Calculated properties

The ligand transfer F* + TiCl4 → Cl* + TiFCl3, which hands Cl to a top Hf atom (originally bonded to 5 F and 3 O; already with 2 Cl in place of as many F; already 2.8 Å from its original site) on HfO2(-111) (monoclinic, fluorinated surface, 18.3 F/nm²) (1.31 nm² surface cell) was studied in r2SCAN+rVV10 (remark: the starting surface has a lower form; the surface is metastable, as it has a lower form), where its d(Cl–Hf) of the new bond in the product equals 2.56 angstrom.